DFT results

[r2SCAN+D4] InSe, sheet, +0.5% biaxial strain in its plane: electron affinity = 4.3 eV
[PBE] CrSBr, sheet: electron affinity = 5.4 eV
[LDA] YCl₃, sheet: electron affinity = 3.6 eV
[PBE] GaTe, sheet, under an in-plane biaxial strain of +1.2%: electron affinity = 3.9 eV
[PBE] Si₃C₅, sheet, under an in-plane biaxial strain of -0.8% (remark: doubtful): electron affinity = 4.2 eV
[HSE06] GeO, sheet: electron affinity = 2.2 eV
[r2SCAN] CdO, sheet: electron affinity = 4.0 eV
[optB88-vdW] SnS₂, sheet: electron affinity = 5.6 eV
[PBEsol] ordered Sn₀.₅Si₀.₅SSe, sheet, under an in-plane biaxial strain of +1.2% (remark: doubtful): electron affinity = 5.7 eV
[LDA] HfSeS, sheet (remark: doubtful): electron affinity = 5.4 eV
[HSE06@PBE] ZrS₂, sheet, cell parameters taken from SnS₂: electron affinity = 4.8 eV
[PW91+SOC] YLaGeI₂, sheet (remark: doubtful): electron affinity = 4.5 eV